{"formula": "monoclinic HfO2", "sg": "P21/c, monoclinic", "case": "Zr(Hf)-W(Hf) pair, charge 0, spin 1, about C1 symmetry, nucleus: Hf with 7 O at 2.05 to 2.24 Å, 3.42 Å from the atom with the most spin", "xc": "HSE06", "∫(ρ↑ − ρ↓) dV over the atom's Voronoi cell [electrons]": 0.004, "d-orbital spin population in the atom's PAW sphere [electrons]": 0.003}